GdNi7O12 (Im-3) by r2SCAN+U -> reflectivity (450 nm) 30 %, reflectivity (550 nm) 24 %, reflectivity (633 nm) 31 %, reflectivity (650 nm) 32 %
Zr3Ge2 (P4/mbm) by DFT (r2SCAN) -> reflectivity (450 nm) 44 %, reflectivity (550 nm) 48 %, reflectivity (633 nm) 48 %, reflectivity (650 nm) 47 %